Crystal  Case  Method  Result
cubic gallium monoarsenide  O–O defect pair (O_As–O_As), +2 charge state, C_2v configuration  HSE06 at r²SCAN's lattice  average O–Ga bond length (3 bonds) for the second of the defect's two O atoms (64-site supercell, single k-point) 2.005 angstrom; ⟨d(O–Ga)⟩ over 3 Ga neighbors of one of the two O in the defect (64-site cell, single k-point) 2.005 angstrom
3C-gallium monophosphide  O–vacancy defect pair (O_P–V_Ga), 0 charge state, C_3v configuration  HSE06 at r²SCAN's lattice  mean O–Ga distance over 3 neighbors of the defect O atom in a 64-site cell with one k-point 1.988 angstrom